Simulation summary

Task: estimate the r2SCAN result for B interstitial at the interstitial-type Frank partial dislocation in silicon [Fd-3m] (Burgers vector 1/3⟨111⟩, line along ⟨110⟩, fault plane (111), core structure: 5/7 ring, with every atom fourfold, one defect per 15.4 Å of line) (remark: not checked against measurements).
Answer: transition level above the bulk valence band (0/-1, at the core) 0.26 eV and transition level above the bulk valence band (+1/-1, in the bulk) 0.64 eV

Q: What does r2SCAN give for the arsenic vacancy in the core of the 90° As-core Shockley partial in gallium arsenide [F-43m] (Burgers vector 1/6⟨112⟩, line along ⟨110⟩, glide plane (111), core structure: glide set, with the double-period reconstruction, one defect per 16.0 Å of line) (remark: not checked against measurements; a neighbour fills the vacancy at the core or in the bulk)?
A: The transition level above the bulk valence band (+1/-1, in the bulk) is 0.57 eV and the transition level above the bulk valence band (-1/-3, in the bulk) is 0.81 eV.